Simulation summary

crystal	space group	system	functional	Fe site moment, m(Fe) [Bohr magnetons]	relaxation volume ΔV_rel [Å³]	closest Fe-Ti contact [Å]	closest Fe-Si contact [Å]
Ti5Si3	P63/mcm	interstitial Fe	DFT-r2SCAN	0	9.5	2.06	2.67